{"formula": "CrAs2O7", "sg": "P-1, No. 2", "case": "element: Li", "xc": "r²SCAN", "mean binding energy of lithium in the interstices [eV per atom]": 4.33, "average Li intercalation voltage [V]": 4.33, "volumetric strain ΔV/V_0 due to filling with Li [%]": 0.4, "moles of Li atoms taken up per mole of host formula units": 0.5, "energy above the convex hull of competing phases when fully loaded with lithium [meV/atom]": 16}